Relaxed structures from a DFT study of the recoil ejection of HfF2 from the surface of fluorinated monoclinic HfO2(001), with 7.6 bridging F per nm²

They can include metastable forms, forms that only their symmetry keeps from distorting, and reference structures, such as a clean host or a free molecule. Many lattices were held, and may come from another functional. Learned potentials proposed many of the starting structures, and made any amorphous part.

A slab (32 F, 64 Hf and 112 O atoms), relaxed in r2SCAN with the first 56 atoms held:
208
Lattice="10.179 10.3684 0 -10.179 10.3684 0 0 0 24.4" pbc="T T F"
F -1.058 1.17 2
F -6.147 6.354 2
F -1.058 6.354 2
F 4.032 6.354 2
F -6.148 11.539 2
F -1.058 11.539 2
F 4.031 11.539 2
F -1.058 16.723 2
O -0.833 3.743 2.235
O -5.923 8.927 2.235
O -0.833 8.927 2.235
O 4.256 8.927 2.235
O -5.923 14.111 2.235
O -0.833 14.111 2.235
O 4.256 14.111 2.235
O -0.833 19.295 2.235
F -3.691 6.151 2.609
F 1.398 6.151 2.609
F -8.781 11.335 2.609
F -3.692 11.335 2.609
F 1.398 11.335 2.609
F 6.487 11.335 2.609
F -3.691 16.52 2.609
F 1.398 16.519 2.609
Hf -2.055 4.912 3.149
Hf 3.034 4.912 3.149
Hf -7.145 10.096 3.149
Hf -2.056 10.096 3.149
Hf 3.034 10.096 3.149
Hf 8.123 10.096 3.149
Hf -2.055 15.28 3.149
Hf 3.034 15.28 3.149
Hf 0.001 2.387 3.374
Hf -5.089 7.572 3.374
Hf 0.001 7.572 3.374
Hf 5.09 7.572 3.374
Hf -5.089 12.756 3.374
Hf 0.001 12.756 3.374
Hf 5.09 12.756 3.374
Hf 0 17.94 3.374
O -3.414 3.53 3.748
O 1.676 3.53 3.748
O -8.503 8.714 3.748
O -3.414 8.714 3.748
O 1.676 8.714 3.748
O 6.765 8.714 3.748
O -3.414 13.899 3.748
O 1.676 13.899 3.748
O -1.484 6.424 4.465
O 3.606 6.424 4.466
O -6.573 11.608 4.465
O -1.484 11.608 4.466
O 3.606 11.608 4.465
O 8.695 11.608 4.466
O -1.484 16.793 4.465
O 3.606 16.793 4.466
O -1.063 3.896 4.77
O -6.153 9.08 4.77
O -1.063 9.08 4.77
O 4.026 9.08 4.77
O -6.153 14.264 4.77
O -1.063 14.264 4.77
O 4.026 14.264 4.77
O -1.063 19.448 4.77
O 0.848 1.603 5.261
O -4.242 6.787 5.261
O 0.848 6.787 5.261
O 5.937 6.787 5.261
O -4.242 11.971 5.261
O 0.848 11.971 5.261
O 5.937 11.971 5.261
O 0.847 17.155 5.261
Hf -2.634 2.774 5.66
Hf 2.455 2.774 5.66
Hf -7.724 7.958 5.66
Hf -2.634 7.958 5.66
Hf 2.455 7.958 5.66
Hf 7.545 7.958 5.66
Hf -2.634 13.142 5.66
Hf 2.455 13.142 5.66
Hf -0.381 5.413 6.112
Hf 4.708 5.413 6.112
Hf -5.471 10.597 6.112
Hf -0.381 10.597 6.112
Hf 4.708 10.597 6.112
Hf 9.798 10.597 6.112
Hf -0.381 15.782 6.112
Hf 4.708 15.782 6.112
O -3.821 4.218 6.449
O 1.268 4.218 6.449
O -8.911 9.402 6.449
O -3.821 9.402 6.449
O 1.268 9.402 6.449
O 6.358 9.402 6.449
O -3.821 14.586 6.449
O 1.268 14.586 6.449
O -1.946 6.509 7.043
O 3.143 6.509 7.043
O -7.036 11.694 7.043
O -1.946 11.694 7.043
O 3.143 11.694 7.043
O 8.233 11.694 7.043
O -1.946 16.878 7.043
O 3.143 16.878 7.043
O -1.476 3.846 7.347
O 3.614 3.845 7.347
O -6.565 9.03 7.347
O -1.476 9.03 7.347
O 3.614 9.03 7.347
O 8.703 9.03 7.347
O -1.476 14.214 7.347
O 3.614 14.214 7.347
O 0.396 0.951 7.948
O -4.693 6.135 7.948
O 0.397 6.136 7.948
O 5.486 6.135 7.948
O -4.693 11.32 7.948
O 0.396 11.32 7.948
O 5.486 11.32 7.948
O 0.397 16.504 7.948
Hf -3.04 4.94 8.279
Hf 2.049 4.94 8.279
Hf -8.13 10.124 8.279
Hf -3.04 10.124 8.279
Hf 2.049 10.124 8.279
Hf 7.139 10.124 8.279
Hf -3.04 15.309 8.279
Hf 2.049 15.309 8.279
Hf -0.792 2.401 8.732
Hf -5.882 7.585 8.732
Hf -0.793 7.585 8.732
Hf 4.297 7.585 8.732
Hf -5.882 12.769 8.732
Hf -0.792 12.769 8.732
Hf 4.297 12.769 8.732
Hf -0.793 17.954 8.732
O 0.824 3.56 9.12
O -4.265 8.744 9.12
O 0.824 8.744 9.12
O 5.914 8.744 9.12
O -4.265 13.928 9.12
O 0.824 13.928 9.12
O 5.913 13.928 9.12
O 0.824 19.112 9.12
O -2.367 6.458 9.625
O 2.723 6.458 9.625
O -7.456 11.643 9.625
O -2.367 11.643 9.625
O 2.723 11.643 9.625
O 7.812 11.643 9.625
O -2.367 16.827 9.625
O 2.723 16.827 9.625
O -1.934 3.928 9.92
O 3.156 3.928 9.92
O -7.023 9.113 9.92
O -1.934 9.112 9.92
O 3.156 9.113 9.92
O 8.245 9.112 9.92
O -1.934 14.297 9.92
O 3.156 14.297 9.92
O -0.027 1.662 10.66
O -5.116 6.846 10.66
O -0.027 6.846 10.66
O 5.063 6.846 10.66
O -5.116 12.031 10.66
O -0.027 12.031 10.66
O 5.063 12.03 10.66
O -0.027 17.214 10.66
Hf 1.658 2.782 11.009
Hf -3.432 7.967 11.009
Hf 1.658 7.967 11.009
Hf 6.747 7.967 11.009
Hf -3.431 13.15 11.009
Hf 1.658 13.151 11.009
Hf 6.748 13.15 11.009
Hf 1.658 18.335 11.009
Hf -1.381 5.456 11.246
Hf 3.708 5.456 11.247
Hf -6.471 10.64 11.246
Hf -1.381 10.64 11.246
Hf 3.708 10.64 11.246
Hf 8.798 10.64 11.246
Hf -1.381 15.824 11.246
Hf 3.708 15.824 11.247
F 0.269 4.223 11.743
F -4.821 9.407 11.743
F 0.269 9.407 11.743
F 5.358 9.407 11.743
F -4.82 14.591 11.743
F 0.269 14.591 11.743
F 5.359 14.591 11.743
F 0.269 19.775 11.743
O -2.601 6.626 12.159
O 2.488 6.626 12.159
O -7.691 11.811 12.158
O -2.602 11.81 12.159
O 2.488 11.811 12.158
O 7.577 11.81 12.159
O -2.601 16.995 12.159
O 2.488 16.994 12.159
F -2.375 4.011 12.372
F 2.714 4.011 12.372
F -7.465 9.195 12.372
F -2.376 9.195 12.372
F 2.714 9.195 12.372
F 7.803 9.195 12.372
F -2.375 14.379 12.372
F 2.714 14.379 12.372
